compound; symmetry; system; functional; density of states within about 0.2 eV of the Fermi energy [states/eV per atom]
SnZn₂Ni₃; P3̄m1, No. 164; strained +3.6% in shear between [112̄0] and [0001]; DFT (LDA); 0.511
SnAlIrCa; Cmc2₁, No. 36; at a pressure of 2 GPa; r2SCAN+SOC; 0.419
Ag₄AuHf; F4̄3m, No. 216; -; hybrid DFT (HSE06); 0.413
Al₂GeO₂; I4/mmm, No. 139; -; AM05; 0.283